With DFT-HSE06, we obtain for a vacant Si site next to F incorporated on the O sublattice (Vac_{Si}–F_{O}) in tetragonal ZrSiO4 (#141) (remark: F_O–v_Si can rearrange into a lower defect; v_Si can rearrange into a lower defect) a binding energy (positive if they attract) (Fermi level at mid-gap) of 3.27 eV.

Calculations on the (0001) surface of CaMgPt2Si2 (P-3m1) (ending in half a plane of Ca over PtSi) with DFT-r2SCAN yield a surface energy of 1.17 J/m².

With r²SCAN+rVV10 with HSE06 band edges, we obtain for P on the Al site (P_{Al}) in cubic ordered In0.875Al0.125P (#216) (Δμ at the growth limit of lowest defect ΔH_f) a formation energy with Fermi level in mid gap of 1.79 eV.

Calculations on C incorporated on the O sublattice next to Al incorporated on the Zr sublattice (C_{O}–Al_{Zr}) in monoclinic ZrO2 (#14) with DFT-r2SCAN yield a lowest energy found relative to the nearest pair (charge -3, 3.88 Å apart) of -0.18 eV, a lowest energy found relative to the nearest pair (charge -3, 4.05 Å apart) of 0.05 eV, a lowest energy found relative to the nearest pair (charge -3, 4.27 Å apart) of -0.27 eV, a lowest energy found relative to the nearest pair (charge -3, 4.4 Å apart) of -0.23 eV, a lowest energy found relative to the nearest pair (charge -3, 4.47 Å apart) of 0.03 eV and a lowest energy found relative to the nearest pair (charge -3, 4.52 Å apart) of -0.17 eV.

With r²SCAN with HSE06 band edges, we obtain for Li incorporated on the Hg sublattice (Li_{Hg}) in monoclinic Hg2SrO2Cl2 (#14) (4e site (0.4, 0.67, 0.37)) a unpaired electrons (charge +2) of 1, a unpaired electrons (charge +1) of 0.00, a unpaired electrons (charge 0) of 1 and a unpaired electrons (charge -1) of 0.00.

With r²SCAN+U, we obtain for a chemically disordered alloy of Ni2Si0.625Ge0.375O4 (#227) a mixing energy of 1.9 meV/atom, an interaction parameter of 0.058 eV per shared site, a net spin moment of 0.00 μB/atom, a density of 5.60 g/cm³ and a volume above Vegard's law of 0.0 %.

Calculations on the (110) facet of tetragonal AlZn2AgSe4 (#121) (top layer AgAlSe2, then Se, from the bulk band edges) with DFT-r2SCAN yield an ionization potential of 5.82 eV.

Calculations on a neutral vacant Bi site (Vac_{Bi}) in monoclinic Ni2BiBP2O10 (#11) (at the Bi-rich extreme) with r²SCAN+U yield a defect formation energy of 8.15 eV.